Calculated properties

We ran r2SCAN meta-GGA on B solute atom at the Σ9 (221) symmetric tilt grain boundary about the [1-10] axis in body-centred cubic W (lowest-energy site, one solute atom per 0.90 nm²) and found that its shortest B-W distance from the solute is 2.27 Å, its net Bader charge of the B solute is -1.03 e and its Voronoi atomic volume of segregated B is 12.0 Å^3.